Computed values

1. Pb4SnSTe4 (space group R-3m, #166), +2% (10-10) biaxial strain: MS-B86bl computed minimum direct band gap 0.516 eV
2. BaRh2Sn (space group R-3m): r2SCAN+D3(BJ)-ATM density of states within about 0.2 eV of the Fermi energy 0.658 states/eV per atom, average Fermi velocity 4.525 10⁵ m/s